Calculated properties

## freestanding ZrO2 membrane with (111) faces and 6 cation layers, derived from the polar oIII polymorph (Pca2_1), polar axis c, 1×2 cell, with 2 × (OH⁻ added on the positive face and H⁺ added on the negative face), doped with 2 Al for Zr and 1 O vacancy per 92 Å² cell, dopants in the outermost cation layer at the polarization's positive face
one-shot HSE06 on r²SCAN+rVV10 orbitals and geometries results
remark: the same calculation in r2SCAN+rVV10 missed its lab check; includes a lasting rearrangement of the host
segregation energy from the film's middle (negative if favorable): -1.410 eV per Al